When an O vacancy in the near-interface region of crystalline monoclinic HfO2(001) on amorphous SiO2 (m-HfO2 side of interface 1, defect-interface separation 5.9 Å) is calculated with r2SCAN (remark: one site in one model; the same calculation in HSE06 missed its lab check), the Fermi level above the monoclinic HfO2 VBM at which charge states +2 and +1 have equal formation energy is 2.80 eV, the Fermi level above the monoclinic HfO2 VBM at which charge states +1 and 0 have equal formation energy is 3.33 eV and the Fermi level above the monoclinic HfO2 VBM at which charge states 0 and -1 have equal formation energy is 4.57 eV.